First-principles data

## GaN (space group P63mc), wurtzite structure, in shear on (0001) along [2-1-10], other stresses relaxed
DFT (r2SCAN) results
length of the most stretched Ga–N bond at 0% shear strain: 1.949 Å
length of the most stretched Ga–N bond at 1.4% shear strain: 1.951 Å
length of the most stretched Ga–N bond at 3.5% shear strain: 1.955 Å
length of the most stretched Ga–N bond at 7% shear strain: 1.962 Å
length of the most stretched Ga–N bond at 10.5% shear strain: 1.971 Å
length of the most stretched Ga–N bond at 14% shear strain: 1.981 Å